Computed values

BaMg₃Ga₂(110) surface (space group C2/m, No. 12), t_film = 8.8 Å; HSE06; computed bandgap 0.00 eV
Ti₄Nb₂Mo, (001)-oriented film, ~12 Å thick ({11-20} of the parent hexagonal lattice), outermost Nb replaced by Ta; HSE06; computed bandgap 0.00 eV
zinc monoxide(11-20) surface (space group R3m, No. 160), t_film = 6.4 Å; HSE06; computed bandgap 3.01 eV; vs observed: bulk ZnO (P63mc): band gap = 3.2 eV (300 K)
ZrTaC₂(100) surface (space group P4/nmm, No. 129), t_film = 4.8 Å; HSE06; computed bandgap 0.00 eV
Hg2Zn3Se2Te3 (space group R3m), (11-20) surface, 8.6 Å film; HSE06; computed bandgap 1.81 eV
LaInPo2 (space group Amm2); HSE06; computed bandgap 0.36 eV
calcium fluorotitanate (space group C2/m, No. 12); HSEsol; computed bandgap 7.06 eV
Ga2BAs2Sb (space group Imm2), (100) surface, 7.8 Å film; HSE06; computed bandgap 1.20 eV
HgPbO₃(11-20) surface (space group R-3, No. 148), t_film = 11.6 Å; HSE06; computed bandgap 0.95 eV
Ta₅Pd(110) surface (space group P4/mmm, No. 123), t_film = 4.6 Å; HISS; computed bandgap 0.00 eV
SrMg₄Ag₂ (space group P4₂/mnm, No. 136); r2SCAN; computed bandgap 0.00 eV
tin(IV) oxide (space group P6₂22, No. 180); PBEsol; computed bandgap 1.94 eV; vs observed: SnO2 (phase not stated): band gap = 3.6 eV (macroscopic bulk)
Mg₂NiAg (space group P4/mmm, No. 123); LDA; computed bandgap 0.00 eV
Ba₂PdSn₆(10-10) surface (space group P-3m1, No. 164), t_film = 5.9 Å; HSE06; computed bandgap 0.00 eV
SrHg₃(0001) surface (space group P6₃/mmc, No. 194), t_film = 5.1 Å; r2SCAN; computed bandgap 0.00 eV
In₃Al₂P₄Sb(11-20) surface (space group R3m, No. 160), t_film = 8.3 Å; r2SCAN; computed bandgap 1.40 eV
Si6CGe5 (space group C2); HSE06; computed bandgap 0.75 eV
CaLaCo₄P₄ (space group P4/mmm, No. 123); HSE06; computed bandgap 0.00 eV
tripotassium orthovanadate(100) surface (space group I-42m, No. 121), t_film = 8.3 Å; HISS; computed bandgap 4.67 eV
Cu2Bi2HfO4S2 (space group Fmmm); HSE06; computed bandgap 1.44 eV
BaSr2FeO5, (010) film, about 12 Å thick (on the ordered crystal's own axes); HSE06; computed bandgap 0.00 eV
dilithium metasilicate(110) surface (space group Cmc2₁, No. 36), t_film = 14.0 Å; HSE06@PBE; computed bandgap 5.86 eV
Hf2CSe (space group R3m), (11-20) surface, 10.1 Å film; HSE06; computed bandgap 0.00 eV
Au₄Si (space group C222₁, No. 20); LDA; computed bandgap 0.00 eV